Computed values

| Compound | Symmetry | Case | Theory | Remark | Result |
|---|---|---|---|---|---|
| extra Sn atom in H-free amorphous silicon oxycarbide with 9% C | - | charge state 0, ground-state site in each structural model, averaged over models | r²SCAN | the glass is a bond-switching model | Bader charge on the Sn atom 1.14 e; net spin magnetization 0.0 Bohr magnetons |
| ZnO | - | (Ag_Zn + Sn_Zn) complex, charge +1, atom: Sn with 5 O at 1.97 to 2.11 Å, part of the defect | r²SCAN | - | QTAIM atomic charge of Sn in the ground state 2.40 e |
| an extra Sn atom in amorphous Zr41Si11N48 | - | relaxed from the largest voids, mean over sites | r²SCAN | a learned potential made the glass | Bader charge of Sn at the transition state of the easiest hop -0.43 e; volume assigned to tin by Bader partitioning at the transition state of the lowest-activation-energy hop 26.7 Å^3; local magnetic moment of Sn at the transition state of the lowest-barrier jump 0 Bohr magnetons; distance from Sn to its nearest atom at the easiest hop's saddle 2.48 Å |
| bare W(110) | - | Sn atom (bonded to 4 W of the surface) of reacted SnCl4 (split into Sn (on W) and 4 × Cl (on W)), coverage 0.88 per nm² | r2SCAN on r2SCAN+rVV10 geometries | other products may be lower | atoms-in-molecules (AIM) charge on Sn in the ground state 0.02 e; QTAIM charge of Sn in the presence of the core hole, including the hole's charge -0.25 e; extra electrons in the adsorbate's Bader volumes with the core hole relative to the ground state (overestimate of charge transfer) 1.26 |
| tin interstitial in amorphous HfO2 | - | charge state +3, ground-state site in each structural model, averaged over models | r²SCAN | a learned potential made the glass | Bader charge on the Sn atom 1.93 e; net spin magnetization 1 Bohr magnetons |
| Ni3Si | Pm-3m | Sn migration by the interstitial mechanism | r²SCAN | - | Bader charge of Sn in the lowest-energy configuration 0.68 e; Sn magnetic moment in the lowest-energy configuration 0 Bohr magnetons; ground-state relaxation volume 29.3 Å^3; nearest tin-nickel separation in the lowest-energy state 2.53 Å; nearest tin-silicon separation in the lowest-energy state 2.73 Å |
| hydroxylated β-Ga2O3(010), with 5.8 terminal OH and 5.8 bridging OH per nm² | - | Sn atom (in C4H12N2Sn; bonded to 2 N, and to 4 O of the surface) of the adsorbed product of the step O-H* + O-Sn(NMe2)3* → (O)2Sn(NMe2)2* + HNMe2 (earlier: Sn(NMe2)4 binds at O-H and loses NMe2 as HNMe2), coverage 0.73 per nm² | r2SCAN on r2SCAN+rVV10 geometries | the product may have lower forms | atoms-in-molecules (AIM) charge on Sn in the ground state 2.38 e; QTAIM charge of Sn in the presence of the core hole, including the hole's charge 2.63 e; extra electrons in the adsorbate's Bader volumes with the core hole relative to the ground state (overestimate of charge transfer) 0.35 |